Relaxed structures from a DFT study of Rh on Pt's site at the intrinsic stacking fault on (111) in Pt (Fm-3m)

They can include metastable forms and reference structures, such as a clean host or a free molecule. Learned potentials proposed many of the starting structures, and made any amorphous part.

A guest at one site (Pt131Rh), relaxed in r2SCAN:
132
Lattice="8.3613 -4.8274 0 0 9.6548 0 0 0 25.1164" pbc="T T T"
Pt 5.574 -3.218 2.24
Pt 1.394 -0.804 2.242
Pt 4.18 -0.804 2.24
Pt 6.968 -0.805 2.24
Pt 0 1.609 2.242
Pt 2.787 1.609 2.242
Pt 5.574 1.609 2.24
Pt 1.394 4.022 2.24
Pt 4.18 4.023 2.24
Pt 6.968 4.023 2.24
Pt 0 6.437 2.24
Pt 2.787 6.437 2.24
Pt 6.968 -4.023 4.52
Pt 2.787 -1.609 4.52
Pt 5.575 -1.61 4.517
Pt 1.394 0.805 4.523
Pt 4.18 0.804 4.52
Pt 6.968 0.805 4.517
Pt 0 3.218 4.52
Pt 2.787 3.218 4.52
Pt 5.573 3.218 4.517
Pt 1.394 5.633 4.517
Pt 4.181 5.632 4.517
Pt 0 8.046 4.52
Pt 4.184 -2.414 6.791
Pt 6.972 -2.416 6.796
Pt 0 0 6.798
Pt 2.787 0 6.798
Pt 5.576 -0.002 6.791
Pt 1.394 2.414 6.798
Pt 4.177 2.411 6.796
Pt 6.965 2.413 6.791
Pt 0.001 4.83 6.791
Pt 2.786 4.83 6.791
Pt 5.572 4.825 6.791
Pt 1.394 7.246 6.796
Pt 1.394 -0.796 9.073
Pt 4.183 -0.806 9.059
Pt 6.971 -0.805 9.058
Pt 0.008 1.605 9.073
Pt 2.779 1.605 9.073
Pt 5.572 1.607 9.058
Pt 8.36 1.613 9.058
Pt 1.394 4.026 9.059
Pt 4.177 4.022 9.058
Pt 6.965 4.021 9.059
Pt 2.788 6.44 9.058
Pt 5.577 6.434 9.058
Pt 6.985 -4.023 11.355
Pt 2.778 -1.594 11.355
Pt 5.574 -1.609 11.355
Rh 1.394 0.805 11.352
Pt 4.163 0.805 11.355
Pt 6.968 0.805 11.354
Pt 0.009 3.203 11.355
Pt 2.778 3.203 11.355
Pt 5.574 3.218 11.355
Pt 1.394 5.632 11.355
Pt 4.181 5.632 11.354
Pt 0.009 8.061 11.355
Pt 5.574 -3.219 13.682
Pt 1.394 -0.798 13.667
Pt 4.181 -0.805 13.682
Pt 6.968 -0.805 13.682
Pt 0.006 1.606 13.667
Pt 2.781 1.606 13.667
Pt 5.574 1.609 13.682
Pt 1.394 4.023 13.682
Pt 4.18 4.023 13.682
Pt 6.968 4.023 13.682
Pt 0 6.437 13.682
Pt 2.787 6.437 13.682
Pt 6.969 -4.021 15.978
Pt 2.785 -1.609 15.978
Pt 5.573 -1.608 15.982
Pt 1.394 0.805 15.976
Pt 4.179 0.806 15.978
Pt 6.968 0.805 15.982
Pt -0.001 3.216 15.978
Pt 2.788 3.216 15.978
Pt 5.576 3.219 15.982
Pt 1.394 5.63 15.982
Pt 4.181 5.632 15.982
Pt 0.002 8.046 15.978
Pt 4.18 -2.414 18.249
Pt 6.968 -2.414 18.248
Pt 0 0 18.246
Pt 2.787 0 18.246
Pt 5.574 0 18.249
Pt 1.394 2.413 18.246
Pt 4.181 2.414 18.248
Pt 6.968 2.414 18.249
Pt 0 4.827 18.249
Pt 2.787 4.827 18.249
Pt 5.575 4.828 18.249
Pt 1.394 7.241 18.248
Pt 5.575 -3.218 20.523
Pt 1.394 -0.804 20.521
Pt 4.18 -0.804 20.522
Pt 6.968 -0.805 20.523
Pt 0 1.609 20.521
Pt 2.787 1.609 20.521
Pt 5.574 1.609 20.523
Pt 1.394 4.023 20.522
Pt 4.181 4.023 20.523
Pt 6.968 4.023 20.522
Pt 0 6.437 20.523
Pt 2.787 6.437 20.523
Pt 6.968 -4.023 22.801
Pt 2.787 -1.609 22.801
Pt 5.574 -1.609 22.801
Pt 1.394 0.805 22.802
Pt 4.18 0.805 22.801
Pt 6.968 0.805 22.801
Pt 0 3.218 22.801
Pt 2.787 3.218 22.801
Pt 5.574 3.218 22.801
Pt 1.394 5.632 22.801
Pt 4.181 5.632 22.801
Pt 0 8.046 22.801
Pt 4.181 -2.414 25.078
Pt 6.968 -2.414 25.079
Pt 0 0 25.079
Pt 2.787 0 25.079
Pt 5.574 0 25.078
Pt 1.394 2.414 25.079
Pt 4.181 2.414 25.079
Pt 6.968 2.414 25.078
Pt 0 4.827 25.078
Pt 2.787 4.827 25.078
Pt 5.574 4.827 25.078
Pt 1.394 7.241 25.079

A guest at one site (Pt131Rh), relaxed in r2SCAN:
132
Lattice="8.3613 -4.8274 0 0 9.6548 0 0 0 25.1164" pbc="T T T"
Pt 5.574 -3.218 2.239
Pt 1.394 -0.805 2.243
Pt 4.181 -0.805 2.243
Pt 6.968 -0.805 2.239
Pt 0 1.609 2.243
Pt 2.787 1.609 2.245
Pt 5.574 1.609 2.243
Pt 1.394 4.023 2.243
Pt 4.181 4.023 2.243
Pt 6.968 4.023 2.239
Pt 0 6.437 2.239
Pt 2.787 6.437 2.239
Pt 2.787 -1.605 4.522
Pt 5.577 -1.61 4.518
Pt 1.393 0.804 4.525
Pt 4.181 0.804 4.525
Pt 6.97 0.802 4.518
Pt 0.004 3.216 4.522
Pt 2.787 3.219 4.525
Pt 5.57 3.216 4.522
Pt 8.358 3.218 4.518
Pt 1.395 5.635 4.518
Pt 4.18 5.635 4.518
Pt 6.966 5.63 4.518
Pt 4.181 -2.409 6.792
Pt 6.972 -2.417 6.792
Pt 2.787 0.011 6.807
Pt 5.577 -0.001 6.791
Pt 1.403 2.408 6.807
Pt 4.171 2.408 6.807
Pt 6.964 2.411 6.792
Pt 0.005 4.825 6.792
Pt 2.787 4.83 6.791
Pt 5.569 4.825 6.792
Pt 8.359 4.826 6.791
Pt 1.393 7.246 6.792
Pt 5.574 -3.218 9.054
Pt 1.4 -0.791 9.056
Pt 4.174 -0.791 9.056
Pt 6.969 -0.805 9.055
Pt 0.015 1.608 9.056
Rh 2.787 1.609 9.056
Pt 5.559 1.608 9.056
Pt 1.402 4.01 9.056
Pt 4.173 4.01 9.056
Pt 6.967 4.022 9.055
Pt 0 6.437 9.054
Pt 2.787 6.438 9.055
Pt 6.971 -4.02 11.35
Pt 5.571 -1.608 11.35
Pt 1.401 0.809 11.339
Pt 4.173 0.809 11.339
Pt 6.965 0.807 11.35
Pt 2.787 3.209 11.339
Pt 1.393 5.628 11.35
Pt 4.181 5.628 11.35
Pt 0.004 8.047 11.35
Pt 8.36 -1.608 11.352
Pt 5.576 3.219 11.352
Pt 2.787 8.044 11.352
Pt 5.574 -3.218 13.681
Pt 1.393 -0.804 13.68
Pt 4.181 -0.804 13.68
Pt 6.968 -0.805 13.681
Pt 0.001 1.608 13.68
Pt 2.787 1.609 13.679
Pt 5.574 1.608 13.68
Pt 1.394 4.023 13.68
Pt 4.18 4.023 13.68
Pt 6.967 4.022 13.681
Pt 0 6.437 13.681
Pt 2.787 6.437 13.681
Pt 6.967 -4.023 15.982
Pt 2.787 -1.608 15.982
Pt 5.575 -1.609 15.982
Pt 1.394 0.805 15.981
Pt 4.181 0.805 15.981
Pt 6.968 0.804 15.982
Pt 0.001 3.218 15.982
Pt 2.787 3.218 15.981
Pt 5.573 3.218 15.982
Pt 1.394 5.632 15.982
Pt 4.18 5.632 15.982
Pt -0.001 8.046 15.982
Pt 4.181 -2.414 18.25
Pt 6.968 -2.414 18.25
Pt 0 0 18.25
Pt 2.787 0 18.25
Pt 5.574 0 18.25
Pt 1.394 2.414 18.25
Pt 4.18 2.414 18.25
Pt 6.968 2.414 18.25
Pt 0 4.827 18.25
Pt 2.787 4.828 18.25
Pt 5.574 4.827 18.25
Pt 1.394 7.241 18.25
Pt 5.574 -3.218 20.523
Pt 1.394 -0.805 20.523
Pt 4.181 -0.805 20.523
Pt 6.968 -0.805 20.523
Pt 0 1.609 20.523
Pt 2.787 1.609 20.525
Pt 5.574 1.609 20.523
Pt 1.393 4.023 20.523
Pt 4.181 4.023 20.523
Pt 6.968 4.023 20.523
Pt 0 6.437 20.523
Pt 2.787 6.437 20.523
Pt 6.968 -4.023 22.801
Pt 2.787 -1.609 22.802
Pt 5.574 -1.609 22.801
Pt 1.394 0.805 22.803
Pt 4.181 0.805 22.803
Pt 6.968 0.804 22.801
Pt 0 3.218 22.802
Pt 2.787 3.218 22.803
Pt 5.574 3.218 22.802
Pt 1.394 5.632 22.801
Pt 4.181 5.632 22.801
Pt 0 8.046 22.801
Pt 4.181 -2.413 25.079
Pt 6.968 -2.414 25.079
Pt 0.001 0 25.079
Pt 2.787 0 25.081
Pt 5.574 0 25.079
Pt 1.394 2.414 25.081
Pt 4.18 2.414 25.081
Pt 6.967 2.413 25.079
Pt 0 4.827 25.079
Pt 2.787 4.827 25.079
Pt 5.574 4.827 25.079
Pt 1.393 7.242 25.079

A guest at one site (Pt131Rh), relaxed in r2SCAN:
132
Lattice="8.3613 -4.8274 0 0 9.6548 0 0 0 25.1164" pbc="T T T"
Pt 5.577 -3.22 2.244
Pt 1.394 -0.805 2.247
Pt 4.182 -0.806 2.241
Pt 6.968 -0.802 2.241
Pt 0 1.609 2.247
Pt 2.784 1.607 2.244
Pt 5.572 1.608 2.241
Pt 1.393 4.025 2.241
Pt 4.179 4.021 2.241
Pt 6.968 4.023 2.247
Pt 0 6.44 2.244
Pt 2.79 6.436 2.241
Pt 6.977 -4.028 4.533
Pt 2.789 -1.61 4.518
Pt 5.578 -1.611 4.519
Pt 1.384 0.799 4.533
Pt 4.177 0.802 4.519
Pt 6.967 0.809 4.519
Pt 0 3.221 4.518
Pt 2.783 3.216 4.519
Pt 5.572 3.217 4.518
Pt 1.394 5.637 4.519
Pt 4.184 5.629 4.519
Pt 0 8.056 4.533
Pt 4.181 -2.414 6.788
Pt 6.976 -2.427 6.789
Rh 0 0 6.792
Pt 2.772 0 6.789
Pt 5.574 0 6.788
Pt 1.386 2.4 6.789
Pt 4.18 2.413 6.788
Pt 6.975 2.427 6.789
Pt 0 4.828 6.788
Pt 2.787 4.827 6.788
Pt 5.59 4.827 6.789
Pt 1.386 7.255 6.789
Pt 1.385 -0.8 9.04
Pt 0 1.599 9.04
Pt 6.976 4.028 9.04
Pt 5.572 -3.217 9.052
Pt 4.177 -0.802 9.051
Pt 6.967 -0.809 9.051
Pt 2.789 1.61 9.052
Pt 5.578 1.611 9.051
Pt 1.394 4.019 9.051
Pt 4.184 4.025 9.051
Pt 0 6.435 9.052
Pt 2.783 6.438 9.051
Pt 6.967 -4.022 11.348
Pt 2.786 -1.608 11.349
Pt 1.394 0.805 11.348
Pt 0 3.217 11.349
Pt 5.575 3.219 11.349
Pt 0 8.045 11.348
Pt 5.573 -1.609 11.352
Pt 4.182 0.806 11.352
Pt 6.968 0.803 11.352
Pt 2.789 3.219 11.352
Pt 1.393 5.63 11.352
Pt 4.179 5.633 11.352
Pt 5.575 -3.219 13.682
Pt 1.393 -0.804 13.682
Pt 4.181 -0.805 13.683
Pt 6.968 -0.804 13.683
Pt 0 1.609 13.682
Pt 2.786 1.609 13.682
Pt 5.574 1.609 13.683
Pt 1.393 4.023 13.683
Pt 4.18 4.023 13.683
Pt 6.968 4.023 13.682
Pt 0 6.438 13.682
Pt 2.787 6.436 13.683
Pt 6.968 -4.023 15.983
Pt 2.787 -1.609 15.983
Pt 5.574 -1.609 15.983
Pt 1.393 0.804 15.983
Pt 4.18 0.805 15.983
Pt 6.968 0.805 15.983
Pt 0 3.218 15.983
Pt 2.787 3.218 15.983
Pt 5.574 3.218 15.983
Pt 1.393 5.632 15.983
Pt 4.181 5.632 15.983
Pt 0 8.046 15.983
Pt 4.181 -2.414 18.251
Pt 6.968 -2.414 18.251
Pt 0 0 18.252
Pt 2.787 0 18.251
Pt 5.574 0 18.251
Pt 1.394 2.414 18.251
Pt 4.181 2.414 18.251
Pt 6.968 2.414 18.251
Pt 0 4.827 18.251
Pt 2.787 4.827 18.251
Pt 5.574 4.827 18.251
Pt 1.393 7.241 18.251
Pt 5.574 -3.218 20.524
Pt 1.394 -0.805 20.525
Pt 4.181 -0.804 20.524
Pt 6.968 -0.805 20.524
Pt 0 1.609 20.525
Pt 2.787 1.609 20.524
Pt 5.574 1.609 20.524
Pt 1.394 4.023 20.524
Pt 4.181 4.023 20.524
Pt 6.968 4.023 20.525
Pt 0 6.437 20.524
Pt 2.787 6.437 20.524
Pt 6.968 -4.023 22.804
Pt 2.787 -1.609 22.803
Pt 5.574 -1.609 22.802
Pt 1.393 0.804 22.804
Pt 4.18 0.804 22.802
Pt 6.968 0.805 22.802
Pt 0 3.218 22.803
Pt 2.787 3.218 22.802
Pt 5.575 3.219 22.803
Pt 1.394 5.632 22.802
Pt 4.181 5.632 22.802
Pt 0 8.046 22.804
Pt 4.181 -2.414 25.079
Pt 6.968 -2.414 25.082
Pt 0 0 25.084
Pt 2.787 0 25.082
Pt 5.574 0 25.079
Pt 1.394 2.413 25.082
Pt 4.181 2.414 25.079
Pt 6.968 2.414 25.082
Pt 0 4.827 25.079
Pt 2.787 4.827 25.079
Pt 5.574 4.828 25.082
Pt 1.393 7.241 25.082

A guest at one site (Pt131Rh), relaxed in r2SCAN:
132
Lattice="8.3613 -4.8274 0 0 9.6548 0 0 0 25.1164" pbc="T T T"
Pt 5.574 -3.218 2.238
Pt 1.401 -0.791 2.238
Pt 4.173 -0.791 2.238
Pt 6.968 -0.805 2.238
Pt 0.015 1.609 2.238
Rh 2.787 1.609 2.239
Pt 5.559 1.609 2.238
Pt 1.401 4.01 2.238
Pt 4.173 4.01 2.238
Pt 6.968 4.023 2.238
Pt 0 6.437 2.238
Pt 2.787 6.437 2.238
Pt 6.971 -4.02 4.512
Pt 5.57 -1.607 4.512
Pt 8.359 -1.608 4.513
Pt 1.403 0.81 4.498
Pt 4.172 0.81 4.498
Pt 6.964 0.807 4.512
Pt 2.787 3.208 4.498
Pt 5.577 3.22 4.513
Pt 1.393 5.627 4.512
Pt 4.181 5.627 4.512
Pt 0.004 8.047 4.512
Pt 2.787 8.043 4.513
Pt 6.966 -2.411 6.786
Pt 0.004 0.002 6.782
Pt 2.787 0 6.78
Pt 5.57 0.002 6.782
Pt 8.358 0.001 6.786
Pt 1.393 2.414 6.78
Pt 4.181 2.414 6.78
Pt 6.97 2.416 6.786
Pt 2.787 4.823 6.782
Pt 5.577 4.828 6.786
Pt 1.395 7.238 6.786
Pt 4.18 7.238 6.786
Pt 2.787 1.609 9.049
Pt 5.574 -3.218 9.054
Pt 1.394 -0.805 9.051
Pt 4.18 -0.805 9.051
Pt 6.967 -0.804 9.054
Pt 0 1.61 9.051
Pt 5.574 1.61 9.051
Pt 1.393 4.022 9.051
Pt 4.181 4.022 9.051
Pt 6.969 4.023 9.054
Pt 0 6.437 9.054
Pt 2.787 6.435 9.054
Pt 6.968 -4.023 11.354
Pt 2.787 -1.608 11.353
Pt 5.574 -1.609 11.354
Pt 1.394 0.805 11.352
Pt 4.18 0.805 11.352
Pt 6.968 0.804 11.354
Pt 0.001 3.218 11.353
Pt 2.787 3.218 11.352
Pt 5.573 3.218 11.353
Pt 1.394 5.632 11.354
Pt 4.18 5.632 11.354
Pt 0 8.046 11.354
Pt 5.574 -3.218 13.685
Pt 1.394 -0.805 13.685
Pt 4.18 -0.805 13.685
Pt 6.967 -0.804 13.685
Pt 0 1.609 13.685
Pt 2.787 1.609 13.685
Pt 5.574 1.609 13.685
Pt 1.393 4.023 13.685
Pt 4.181 4.023 13.685
Pt 6.968 4.023 13.685
Pt 0 6.437 13.685
Pt 2.787 6.436 13.685
Pt 6.968 -4.023 15.985
Pt 2.787 -1.609 15.985
Pt 5.574 -1.609 15.985
Pt 1.394 0.805 15.986
Pt 4.181 0.805 15.986
Pt 6.968 0.804 15.985
Pt 0 3.218 15.985
Pt 2.787 3.218 15.986
Pt 5.574 3.218 15.985
Pt 1.394 5.632 15.985
Pt 4.181 5.632 15.985
Pt 0 8.046 15.985
Pt 4.181 -2.413 18.253
Pt 6.968 -2.414 18.253
Pt 0 0 18.253
Pt 2.787 0 18.255
Pt 5.574 0 18.253
Pt 1.394 2.414 18.255
Pt 4.18 2.414 18.255
Pt 6.967 2.413 18.253
Pt 0 4.827 18.253
Pt 2.787 4.827 18.253
Pt 5.574 4.827 18.253
Pt 1.393 7.242 18.253
Pt 5.574 -3.218 20.525
Pt 1.394 -0.804 20.528
Pt 4.181 -0.804 20.528
Pt 6.968 -0.805 20.525
Pt 0 1.609 20.528
Pt 2.787 1.609 20.53
Pt 5.574 1.609 20.528
Pt 1.394 4.023 20.528
Pt 4.181 4.023 20.528
Pt 6.968 4.023 20.525
Pt 0 6.437 20.525
Pt 2.787 6.437 20.525
Pt 2.787 -1.605 22.808
Pt 5.577 -1.61 22.804
Pt 1.393 0.804 22.81
Pt 4.181 0.804 22.81
Pt 6.97 0.802 22.804
Pt 0.003 3.216 22.808
Pt 2.787 3.219 22.81
Pt 5.571 3.216 22.808
Pt 8.359 3.218 22.804
Pt 1.394 5.635 22.804
Pt 4.18 5.635 22.804
Pt 6.966 5.63 22.804
Pt 4.181 -2.409 25.081
Pt 6.972 -2.417 25.081
Pt 2.787 0.011 25.095
Pt 5.577 -0.002 25.081
Pt 1.403 2.408 25.095
Pt 4.172 2.408 25.095
Pt 6.964 2.411 25.081
Pt 0.005 4.825 25.081
Pt 2.787 4.83 25.081
Pt 5.57 4.825 25.081
Pt 8.359 4.826 25.081
Pt 1.393 7.246 25.081

A guest at one site (Pt131Rh), relaxed in r2SCAN:
132
Lattice="8.3613 -4.8274 0 0 9.6548 0 0 0 25.1164" pbc="T T T"
Pt 5.572 -3.217 2.236
Pt 1.385 -0.799 2.221
Pt 4.177 -0.802 2.235
Pt 6.967 -0.809 2.235
Pt 0 1.599 2.221
Pt 2.789 1.61 2.236
Pt 5.578 1.611 2.235
Pt 1.394 4.018 2.235
Pt 4.184 4.025 2.235
Pt 6.977 4.028 2.221
Pt 0 6.434 2.236
Pt 2.783 6.438 2.235
Pt 6.968 -4.023 4.508
Pt 2.784 -1.607 4.51
Pt 5.572 -1.609 4.514
Pt 1.394 0.805 4.508
Pt 4.182 0.806 4.514
Pt 6.969 0.802 4.514
Pt 0 3.215 4.51
Pt 2.79 3.219 4.514
Pt 5.577 3.22 4.51
Pt 1.393 5.63 4.514
Pt 4.179 5.634 4.514
Pt 0 8.045 4.508
Pt 4.18 -2.414 6.787
Pt 6.968 -2.414 6.784
Pt 0 0 6.782
Pt 2.787 0 6.784
Pt 5.574 0 6.787
Pt 1.393 2.413 6.784
Pt 4.181 2.414 6.787
Pt 6.968 2.414 6.784
Pt 0 4.827 6.787
Pt 2.787 4.827 6.787
Pt 5.574 4.827 6.784
Pt 1.393 7.241 6.784
Pt 5.575 -3.219 9.054
Pt 1.393 -0.804 9.052
Pt 4.18 -0.804 9.054
Pt 6.968 -0.805 9.054
Pt 0 1.609 9.052
Pt 2.787 1.609 9.054
Pt 5.575 1.609 9.054
Pt 1.394 4.022 9.054
Pt 4.181 4.023 9.054
Pt 6.968 4.023 9.052
Pt 0 6.437 9.054
Pt 2.787 6.437 9.054
Pt 6.968 -4.023 11.354
Pt 2.787 -1.609 11.354
Pt 5.574 -1.609 11.354
Pt 1.394 0.805 11.354
Pt 4.181 0.805 11.354
Pt 6.968 0.804 11.354
Pt 0 3.218 11.354
Pt 2.787 3.218 11.354
Pt 5.574 3.218 11.354
Pt 1.394 5.632 11.354
Pt 4.181 5.632 11.354
Pt 0 8.046 11.354
Pt 5.574 -3.218 13.686
Pt 1.394 -0.805 13.686
Pt 4.181 -0.805 13.686
Pt 6.968 -0.804 13.686
Pt 0 1.609 13.686
Pt 2.787 1.609 13.686
Pt 5.574 1.609 13.686
Pt 1.394 4.023 13.686
Pt 4.181 4.023 13.686
Pt 6.968 4.023 13.686
Pt 0 6.437 13.686
Pt 2.787 6.436 13.686
Pt 6.968 -4.023 15.988
Pt 2.787 -1.609 15.986
Pt 5.575 -1.609 15.986
Pt 1.393 0.804 15.988
Pt 4.18 0.804 15.986
Pt 6.968 0.805 15.986
Pt 0 3.218 15.986
Pt 2.787 3.218 15.986
Pt 5.575 3.219 15.986
Pt 1.394 5.632 15.986
Pt 4.181 5.632 15.986
Pt 0 8.046 15.988
Pt 4.181 -2.414 18.252
Pt 6.968 -2.414 18.255
Pt 0 0 18.257
Pt 2.787 0 18.255
Pt 5.574 0 18.253
Pt 1.393 2.414 18.255
Pt 4.18 2.414 18.252
Pt 6.968 2.414 18.255
Pt 0 4.828 18.252
Pt 2.787 4.827 18.253
Pt 5.574 4.827 18.255
Pt 1.393 7.241 18.255
Pt 5.577 -3.22 20.53
Pt 1.394 -0.805 20.532
Pt 4.182 -0.806 20.526
Pt 6.969 -0.802 20.526
Pt 0 1.609 20.532
Pt 2.784 1.607 20.53
Pt 5.572 1.609 20.526
Pt 1.393 4.025 20.526
Pt 4.179 4.021 20.526
Pt 6.968 4.023 20.532
Pt 0 6.44 20.53
Pt 2.79 6.436 20.526
Pt 6.977 -4.028 22.819
Pt 2.789 -1.61 22.804
Pt 5.578 -1.611 22.805
Pt 1.385 0.799 22.819
Pt 4.177 0.802 22.805
Pt 6.967 0.809 22.805
Pt 0 3.221 22.804
Pt 2.783 3.216 22.805
Pt 5.572 3.217 22.804
Pt 1.394 5.636 22.805
Pt 4.184 5.629 22.805
Pt 0 8.056 22.819
Pt 4.181 -2.414 25.078
Pt 6.975 -2.427 25.078
Rh 0 0 25.078
Pt 2.772 0 25.078
Pt 5.574 0 25.078
Pt 1.386 2.4 25.078
Pt 4.181 2.414 25.078
Pt 6.975 2.427 25.078
Pt 0 4.827 25.078
Pt 2.787 4.827 25.078
Pt 5.59 4.827 25.078
Pt 1.386 7.254 25.078

A guest at one site (Pt131Rh, net moment 9.1 μB), relaxed in r2SCAN:
132
Lattice="8.3613 -4.8274 0 0 9.6548 0 0 0 25.1164" pbc="T T T"
Pt 5.575 -3.219 2.239
Pt 1.394 -0.804 2.243
Pt 4.18 -0.804 2.24
Pt 6.968 -0.805 2.239
Pt 0.001 1.609 2.243
Pt 2.787 1.609 2.243
Pt 5.574 1.609 2.239
Pt 1.394 4.022 2.24
Pt 4.18 4.023 2.239
Pt 6.969 4.023 2.24
Pt 0 6.437 2.239
Pt 2.787 6.437 2.239
Pt 6.968 -4.023 4.522
Pt 2.787 -1.609 4.522
Pt 5.575 -1.609 4.516
Pt 1.394 0.805 4.527
Pt 4.18 0.804 4.522
Pt 6.968 0.805 4.516
Pt 0 3.218 4.522
Pt 2.787 3.218 4.522
Pt 5.574 3.218 4.516
Pt 1.394 5.632 4.516
Pt 4.181 5.632 4.516
Pt 0 8.046 4.522
Pt 4.185 -2.414 6.791
Pt 6.973 -2.416 6.797
Pt 0 0 6.802
Pt 2.788 0 6.802
Pt 5.577 -0.003 6.791
Pt 1.394 2.414 6.802
Pt 4.176 2.411 6.797
Pt 6.963 2.413 6.791
Pt 0.002 4.831 6.791
Pt 2.786 4.831 6.791
Pt 5.571 4.824 6.791
Pt 1.394 7.247 6.797
Pt 1.394 -0.794 9.079
Pt 4.185 -0.807 9.06
Pt 6.974 -0.806 9.058
Pt 0.009 1.604 9.079
Pt 2.778 1.604 9.079
Pt 5.57 1.605 9.058
Pt 8.36 1.615 9.058
Pt 1.394 4.028 9.06
Pt 4.175 4.021 9.058
Pt 6.963 4.02 9.06
Pt 2.789 6.443 9.058
Pt 5.579 6.432 9.058
Pt 6.983 -4.023 11.355
Pt 2.779 -1.595 11.355
Pt 5.575 -1.609 11.354
Rh 1.394 0.805 11.356
Pt 4.165 0.804 11.355
Pt 6.968 0.805 11.352
Pt 0.008 3.205 11.355
Pt 2.779 3.205 11.355
Pt 5.574 3.218 11.354
Pt 1.394 5.633 11.354
Pt 4.181 5.632 11.352
Pt 0.008 8.059 11.355
Pt 5.575 -3.219 13.681
Pt 1.394 -0.798 13.666
Pt 4.182 -0.805 13.681
Pt 6.969 -0.805 13.681
Pt 0.005 1.606 13.666
Pt 2.782 1.606 13.666
Pt 5.573 1.608 13.681
Pt 1.394 4.024 13.681
Pt 4.179 4.023 13.681
Pt 6.967 4.022 13.681
Pt -0.001 6.438 13.681
Pt 2.788 6.438 13.681
Pt 6.969 -4.021 15.978
Pt 2.785 -1.609 15.978
Pt 5.573 -1.608 15.981
Pt 1.394 0.805 15.973
Pt 4.179 0.806 15.978
Pt 6.968 0.805 15.981
Pt -0.001 3.216 15.978
Pt 2.788 3.216 15.978
Pt 5.576 3.219 15.981
Pt 1.394 5.63 15.981
Pt 4.181 5.632 15.981
Pt 0.002 8.046 15.978
Pt 4.18 -2.414 18.249
Pt 6.968 -2.414 18.247
Pt 0 0 18.245
Pt 2.787 0 18.245
Pt 5.574 0 18.249
Pt 1.394 2.413 18.245
Pt 4.181 2.414 18.247
Pt 6.968 2.414 18.249
Pt 0 4.827 18.249
Pt 2.787 4.827 18.249
Pt 5.574 4.828 18.249
Pt 1.394 7.241 18.247
Pt 5.575 -3.218 20.522
Pt 1.394 -0.804 20.521
Pt 4.18 -0.804 20.522
Pt 6.968 -0.805 20.522
Pt 0.001 1.609 20.521
Pt 2.787 1.609 20.521
Pt 5.574 1.609 20.522
Pt 1.394 4.023 20.522
Pt 4.18 4.022 20.522
Pt 6.968 4.023 20.522
Pt 0 6.437 20.522
Pt 2.787 6.437 20.522
Pt 6.968 -4.023 22.8
Pt 2.787 -1.609 22.8
Pt 5.574 -1.609 22.8
Pt 1.394 0.805 22.802
Pt 4.18 0.804 22.8
Pt 6.968 0.805 22.8
Pt 0 3.218 22.8
Pt 2.787 3.218 22.8
Pt 5.574 3.218 22.8
Pt 1.394 5.632 22.8
Pt 4.181 5.632 22.8
Pt 0 8.046 22.8
Pt 4.181 -2.414 25.078
Pt 6.968 -2.414 25.079
Pt 0 0 25.08
Pt 2.787 0 25.08
Pt 5.574 0 25.078
Pt 1.394 2.414 25.08
Pt 4.18 2.414 25.079
Pt 6.968 2.414 25.078
Pt 0 4.827 25.078
Pt 2.787 4.827 25.078
Pt 5.574 4.827 25.078
Pt 1.394 7.241 25.079
